DFT results

Within hybrid DFT (HSE06), Co2Fe (space group P-3m1) is found to have a maximum atom-resolved spin moment of 3.345 μ_B.
Within r²SCAN+rVV10, the (11-20) surface of La2FeSnO6 (space group R-3) (5.8 Å film) (remark: not the ground state) is found to have a maximum atom-resolved spin moment of 3.739 μ_B.
A free-standing 2D crystal of CrAgP2S6 (space group P2/c) (1-layer) was studied in rVV10 (remark: not the ground state), where its maximum atom-resolved spin moment equals 2.765 μ_B.
A V_Ga⁰ center (site 2 of 3) in Al3Ga3InP7 (space group R3m) (supercell size: 42 atoms) was studied in r²SCAN+rVV10, where its maximum atom-resolved spin moment equals 0.386 μ_B.